1. N-doped amorphous In-Zn-O (one N_O, In:Zn = 1:3), O site originally coordinated by three Zn at 1.93, 2.02 and 2.03 Å and one In at 2.11 Å: DD-PBE0 (remark: a learned potential made the glass; not checked against measurements, and a related check on crystals missed; one site in one model) transition level below conduction band (+1/-1) 0.99 eV, transition level above valence band (+1/-1) 1.79 eV
2. amorphous InGaZnO4, O atom (bonded to 2 In, 1 Ga and 1 Zn; 2.90 Å from the defect) at an O vacancy (charge +2; the missing O was bonded to 2 Ga and 1 Zn; nearest metals Zn at 1.9 Å, Ga at 2.1 Å, Ga at 2.7 Å, In at 3.6 Å and Ga at 3.8 Å): HSE06 on r²SCAN geometries (remark: such values missed their lab check; a learned potential made the glass; includes a lasting rearrangement of the glass) quadrupole coupling C_Q of ¹⁷O 3.41 MHz
3. freestanding (001)-oriented ZrO2 thin film 6 cation layers thick, cut from the ferroelectric orthorhombic Pca2_1 phase, polar direction [001], HF taken up on top and bottom (1 each per 27 Å² cell), faces identified by the polarization of the freshly cut slab: LDA on r²SCAN+rVV10 geometries (remark: not checked against measurements) energy of the crystal that it was cut from relative to the bulk monoclinic (P21/c) phase 40.1 meV per cation
4. clean ruthenium (0001) versus OH-terminated amorphous HfO2 (6.7 OH/nm²), initial uptake of (cyclopentadienyl)tris(dimethylamido)hafnium after the inhibitor 2,2,6,6-tetramethyl-3,5-heptanedione (enol) (100 Pa; a full layer wherever it stays), P_prec = 10 Pa: transition-state theory on rev-vdW-DF2//r²SCAN+rVV10 (no better than guessing on published processes) (remark: this method missed its lab check on sticking probabilities; first steps on ideal surfaces, not a film's selectivity; one patch of a glass that a learned potential made; this approach missed its lab check on selectivity; uptake on Ru(0001) is rough) log10 of the uptake rate on Ru(0001) over that on HfO2 (150 °C) 28.2
5. dried amorphous SiO2 with 1.4 × 10¹⁴ free OH/cm² and strained, exposed surface Si, reaction SiH3Me → SiCH5* + H* (SiH3Me = methylsilane), surface cell area 1.45 nm², p = 10 Pa: transition-state theory on rev-vdW-DF2//r²SCAN+rVV10 (remark: this method missed its lab check on sticking probabilities; one patch of a glass that a learned potential made; the slab has a lower form; with estimated vibrations) log10 of the rate constant of the reaction from the adsorbed state in s⁻¹ (250 °C) 7.5
6. surface-bound CH3Br on (10-11)-oriented hexagonal MoSi2 with silicon termination: rev-vdW-DF2 (remark: this method missed its lab check on binding energies) harmonic free energy of adsorption at 10 Pa (200 °C) 0.64 eV, harmonic free energy of adsorption at 10 Pa (300 °C) 0.84 eV, harmonic free energy of adsorption at 10 Pa (400 °C) 1.04 eV
7. amorphous InGaZnO_x (In/Ga/Zn molar ratio 2/1/3), O atom (bonded to 2 In, 1 Ga and 1 Zn; 3.41 Å from the defect) at an O vacancy (charge 0; the missing O was bonded to 2 In and 2 Zn; nearest metals Zn at 1.6 Å, In at 1.7 Å, In at 2.4 Å, Zn at 2.4 Å and Zn at 3.7 Å): LAK on r²SCAN geometries (remark: such values missed their lab check; a learned potential made the glass) quadrupole coupling C_Q of ¹⁷O -2.28 MHz
8. gaseous TeHI: PBE0-D3(BJ) Te-H distance (centre to ligand) 1.660 Å, Te-I distance (centre to ligand) 2.687 Å, intrinsic atomic orbital charge on the central Te 0.12 e, Bader charge on the central Te 0.40 e
9. the gas-phase dissociative ionization e⁻ + Ta(O)Me2 → TaMe2⁺ + O + 2 e⁻: PBE0-D3(BJ)//ωB97X-D3(BJ) (remark: not checked against measurements) thermochemical threshold energy at 0 K 14.66 eV
10. polar orthorhombic (Pca21) Hf0.5Zr0.5O2 with Lu on 6.25% of the cation sites and compensating vacancies on 1.56% of the O sites, no applied stress, one quasirandom Hf15Zr15Lu2O63 supercell, single-domain homogeneous reversal by way of the T phase (P4_2/nmc): DFT-LDA (remark: not checked against measurements) switching barrier 39.8 meV per formula unit, energy of the reversed state relative to the start, with the dopants left in place 9.6 meV per formula unit, spontaneous polarization (half the charge switched along c) 51.9 μC/cm²
11. tungsten disilicide (space group I4/mmm), randomly placed P atoms on Si sites, c = 5.8/100 per lattice site, or 9% relative to Si sites only: r²SCAN on PBEsol geometries rough share of the projected density of states at the Fermi level (on W) 70 %, rough share of the projected density of states at the Fermi level (on Si) 25 %, rough share of the projected density of states at the Fermi level (on P) 5 %
12. bare Ru(0001), dicarbonyl(cyclopentadienyl)(ethyl)ruthenium adsorbed on a full inhibitor layer of acetic acid (bound by AcOH → C2H3O2* + ½ H2; 7.6 per nm²), less one molecule per cell,, 1.57 nm² cell, gas at 10 Pa: transition-state theory on r²SCAN+rVV10 (remark: not checked against measurements; with estimated vibrations) log10 of the equilibrium fractional coverage by the intact molecule, ignoring reactions (250 °C) -9.9
13. pristine iridium (111) substrate, Cl atom (in Cl2Si; bonded to Si) of reacted SiHCl3 (split into Cl2Si (on Ir), H (on Ir) and Cl (on Ir)), θ = 0.98 nm⁻²: PBEsol ΔSCF on r²SCAN+rVV10 geometries (remark: its lab check passed, but had no case like this; other products may be lower) core-level Cl 2p3/2 binding energy (from the Fermi level, calibrated to one measured line) 199.08 eV
14. wurtzite GaN (space group P63mc), Fe on Ga's site next to a vacancy of Ga, charge -2, spin 3, about C1 symmetry, nucleus: Ga with 4 N at 1.86 to 1.98 Å, 3.13 Å from the atom with the most spin, mean of 2 alike: PBEsol on HSE06 geometries (remark: not a gapped ground state in this method) quadrupole coupling eQVzz/h of ⁶⁹Ga -21.9 MHz, net spin on the atom (in its Voronoi cell) 0.030 electrons
15. gaseous TiCl4(NH2Me): PBE0-D3(BJ) dipole moment 5.27 D, HOMO energy -8.68 eV, calculated HOMO-LUMO gap 5.38 eV, zero-point energy 193.9 kJ/mol, standard entropy at 298 K 438 J/(mol K), harmonic wavenumber of the strongest infrared band 463 cm-1
16. clean Si(100)-p(2×2) with buckled dimers, Hf atom (in Cl3Hf; bonded to 3 Cl, and to 2 Si of the surface) of the adsorbed product of the step HfCl4 → HfCl3* + Cl*, θ = 0.85 nm⁻²: r²SCAN ΔSCF on r²SCAN+rVV10 geometries (remark: not checked against measurements; the product may have lower forms; less sure for a transition metal in a compound) initial-state part of the Hf 4f7/2 shift (relative to Hf bonded to 4 Cl in gaseous HfCl4) -0.57 eV
17. β-Si3N4(0001) (NH2: 6.0 nm⁻², NH: 6.0 nm⁻²), etch step (*N)2(*NH)TiF + HF(g) → (*N)2TiF2···*NH2 (HF adding across the Ti-N back bond (to *NH); Ti in place of the reacting Si atom), simulation box with 1.50 nm² in-plane area: r²SCAN+rVV10 Ti-F distance at the transition state (a bond that the reaction forms) 3.24 Å, N-H distance at the transition state (a bond that the reaction forms) 2.03 Å, F-H distance at the transition state (a bond that the reaction breaks) 0.95 Å
18. 0.5 ML O(3-fold hollow)/Mo(110)-(2×1), surface O atom (bonded to 3 Mo, and to Al of the adsorbate; 0.1 Å above the adsorbate-free surface's top heavy atom) beside intact adsorbed AlMe3, θ = 0.89 nm⁻²: r²SCAN+rVV10 (remark: at best metastable, as a reacted form is lower) shortest bond length O-Mo 2.09 Å, longest bond length O-Mo 2.16 Å, bond length O-Al (to the adsorbate) 1.85 Å
19. gaseous Mn(MeCp)(CO)⁻, quartet, anion of: carbonyl(methylcyclopentadienyl)manganese: ωB97X-D3(BJ) shortest Mn-C distance (center to ligand) 1.780 Å, longest Mn-C distance (center to ligand) 2.526 Å, C-Mn-MeCp angle 153 degrees
20. gas-phase dissociative ionization e⁻ + Al(iPr)Cl → AlCl + iPr⁺ + 2 e⁻: r²SCAN-D4//ωB97X-D3(BJ) (remark: not checked against measurements) thermochemical threshold energy at 0 K 8.56 eV
21. Ga5Ca3 (space group Cmcm), r²SCAN geometry, a < b < c setting: LAK ballistic conductance per area (across the (001) plane) 0.187 ×10¹⁵ S/m², ballistic conductance per area (across the (100) plane) 0.336 ×10¹⁵ S/m², ballistic conductance per area (across the (010) plane) 0.150 ×10¹⁵ S/m², ballistic conductance per area (across the (110) plane) 0.314 ×10¹⁵ S/m², ballistic conductance per area (across the (101) plane) 0.327 ×10¹⁵ S/m², ballistic conductance per area (across the (011) plane) 0.166 ×10¹⁵ S/m²
22. adlayer of Cp on Sc/Si-terminated ScSi(010) (axes c < a < b), slab area 1.16 × 10⁻¹⁴ cm² per cell: rev-vdW-DF2 work function (0.9 per nm²) 3.23 eV, mean Bader charge per adsorbate (0.9 per nm²) -0.72 e, work function (1.7 per nm²) 3.48 eV, mean Bader charge per adsorbate (1.7 per nm²) -0.71 e, work function (2.6 per nm²) 3.63 eV, mean Bader charge per adsorbate (2.6 per nm²) -0.71 e
23. the transition state for diffusion of C into the W(110) surface, 1.8 C atoms/nm², between its most stable site on the surface and that up to 2.15 Å deep: rev-vdW-DF2 vibrational frequency of C in the fixed host (lower of two modes across the path) 605 cm⁻¹, vibrational frequency of C in the fixed host (higher of two modes across the path) 695 cm⁻¹
24. gas-phase reaction Ru(CO)4 → Ru(CO)3 + CO: RPBE//PBE0-D3(BJ) (remark: not checked against measurements) reaction enthalpy at 298 K 153.3 kJ/mol
25. scandium-doped wurtzite AlN (33.3% of cation sites) with dopants filling consecutive basal planes in turn, stress: 0, cell: Al32Sc16N48, polarization switching: homogeneous, path: via layered hexagonal: HSE06 on r²SCAN+rVV10 geometries (remark: not checked against measurements) switching barrier 94.1 meV per formula unit
26. the reaction Mo((CH3)3CN)2(N(CH3)2)2* + H* → Mo((CH3)3CN)2(N(CH3)2)* + HN(CH3)2* on Mo/N-terminated β-Mo2N(001): rev-vdW-DF2 (remark: this method puts whole depositions too far uphill; the program warned about an electronic state) reaction energy (each species adsorbed separately) -0.07 eV
27. slab model of the cubic HfO2 (100) surface (Fm-3m, free-standing, 6 cation layers), bare surfaces, constrained to its original symmetry: PBEsol on r²SCAN+rVV10 geometries (remark: not checked against measurements; keeps its phase only while its symmetry is held) surface energy (mean of both faces) 2.51 J/m², energy relative to the bulk monoclinic (P21/c) phase 866.8 meV per cation, magnitude of the difference between its faces' vacuum levels 0.00 eV
28. single gas-phase pair of neutral Br and Nb atoms, CM-frame energies, classical scattering off the repulsive wall of the lowest electronic state found: scalar-relativistic CCSD(T) (remark: not checked against measurements; less sure, as one determinant describes the pair poorly) momentum-transfer cross section (at 100 eV) 4.78 Å², momentum-transfer cross section (at 300 eV) 2.96 Å², momentum-transfer cross section (at 1000 eV) 1.55 Å², momentum-transfer cross section (at 3000 eV) 0.822 Å²
29. amorphous In-Ga-Zn oxide (In:Ga:Zn = 2:3:1), O atom (neighbours Ga at 1.79 Å (which has 4 O), Zn at 1.91 Å (4 O), In at 2.16 Å (4 O); 3.14 Å from the defect) at an O vacancy holding one H (charge -1; as H on metal; the missing O was bonded to 1 In and 2 Ga; nearest metals Ga at 1.8 Å, Ga at 1.8 Å, In at 2.1 Å, Ga at 3.6 Å and Ga at 3.6 Å): HSE06 ΔSCF on r²SCAN geometries (remark: not checked against measurements; a learned potential made the glass; it may ionize in a larger cell; metals trap two of the electrons, and in HSE06 such forms are almost never as stable as charge +1; without the cell's charged background, about 0.2 eV higher per unit of positive charge) core-level O 1s binding-energy shift (relative to its element's mean in the defect-free film) -0.66 eV
30. single gas-phase pair of neutral Mg and I atoms, lowest electronic state found, relative to the separated-atom limit: scalar-relativistic ωB97M-V (remark: not checked against measurements) interaction energy (0.5 Å apart) 1215.9 eV, interaction energy (0.6 Å apart) 718.3 eV, interaction energy (0.7 Å apart) 447.4 eV, interaction energy (0.8 Å apart) 277.0 eV, interaction energy (0.9 Å apart) 173.8 eV, interaction energy (1 Å apart) 112.6 eV
31. Ge(001)-(2×1), bare except at the reaction site, reaction H* + H* → H2(g) (recombinative desorption) at neighbouring atoms of two dimers in one row (Ge-H and Ge-H), slab model with a 2.56 nm² lateral cell: r²SCAN+rVV10 zero-point correction to the activation barrier -0.11 eV, zero-point correction to the reaction energy (to the separated products) -0.13 eV
32. a 5-layer stack of WSe2 in AbA BcB CaC AbA BaB stacking, sites lettered from the bottom, anions in capitals: DFT-LDA (remark: not checked against measurements) valence band maximum relative to the vacuum above -5.109 eV, conduction band minimum relative to the vacuum above -4.175 eV